A neutral O interstitial in Ti2Mo6CN3 in C2 (36-atom cell) was studied in r2SCAN+D3(BJ)-ATM, where its D(E) averaged from about 0.4 eV below to about 0.4 eV above E<sub>F</sub> equals 0.445 states/eV per atom.